According to r2SCAN+U+rVV10, LiTlMnBr4 [I-4] has a magnitude of the Mn spin magnetic moment with spin-orbit coupling of 4.47 μ_B.
According to r2SCAN+U, Mn2Ti3Sn(PO4)6 [R3] has a magnitude of the Mn spin magnetic moment with spin-orbit coupling of 4.33 μ_B.